Calculated properties

W2Mo3O15 (tungsten molybdenum oxide) (P2_1, no. 4) (without spin polarization) was studied in r²SCAN+U+rVV10, where its volume equals 13 A^3/atom.
Within r²SCAN+U, V4Si3O16 (I-43d, no. 220) is found to have a shear modulus of 9 GPa and an elastic modulus of 23 GPa.
Within r2SCAN meta-GGA, the (210) surface of ZnBe3Se4 (Pmn21) is found to have a specific surface energy of 0.5 J/m².
Within r2SCAN meta-GGA, K2PaSbO6 (Fm-3m) is found to have a shear modulus of 88 GPa and an elastic modulus of 224 GPa.
TiFeRuSi (F-43m) was studied in r2SCAN meta-GGA, where its shear modulus equals 149 GPa and its elastic modulus equals 373 GPa.
Within r2SCAN meta-GGA, LaNiB (P4/nmm) (remark: the magnetic order is undecided) is found to have a maximum on-site magnetic moment of 0.29 μB, a magnetization of 0.00 T, an unsigned degree of spin polarisation at E_F of 0.00 % and an E(lowest non-FM order) − E(FM) of -3 meV per magnetic atom.
intermetallic LaPt12Cu21Zn2 (R-3, no. 148) was studied in r2SCAN meta-GGA, where its total magnetic moment per atom equals 0.0 μ_B/atom.
The (101) surface of RhGe (Pnma) was studied in r2SCAN meta-GGA, where its specific surface energy equals 1.6 J/m².
The (1 2 1) surface of Pt8GaAs (platinum gallium arsenide) (P4/m, no. 83) was studied in r²SCAN+rVV10 (remark: perhaps lowered by a distortion), where its specific surface energy equals 1.4 J/m².
Within r²SCAN+rVV10, CsSc12Si2Te12 (P2/m, no. 10) is found to have a volume of 28 A^3/atom.
Within r²SCAN+rVV10, a Li6Nb5WOF35(0 0 1) slab (P1, no. 1) is found to have a VBM depth below vacuum (semi-local functional) of 10.22 eV and a semilocal EA of 5.33 eV.
BaNb2CO3 (I4/mmm, no. 139) was studied in r2SCAN meta-GGA, where its surface energy for the energetically favored orientation and termination equals 0.55 J/m² and its electron work function for the energetically most favorable surface orientation and termination equals 1.13 eV.